Computed values

PBEsol predicts that AgAl2S4 [P-42m] (+1.5% biaxial strain in the (001) plane) has an average volume per atom of 21.6 Å³ per atom.